{"compound": "monolayer SnSe2 on a polar monolayer of CuInP2Se6", "system": "√3×√3 on 1×1 cells, rotated by 30°, the polar layer strained to fit, the polar layer's dipole away from SnSe2, which lies on its side without the Cu", "method": "optB86b-vdW", "remark": "not checked against measurements", "valence-band maximum (VBM) energy of SnSe2 aligned to the vacuum beneath the polar layer [eV]": -5.677, "conduction band offset of SnSe2 relative to the polar layer [eV]": 0.124, "conduction band edge Ec of SnSe2 with respect to the vacuum level beneath the polar layer [eV]": -4.903}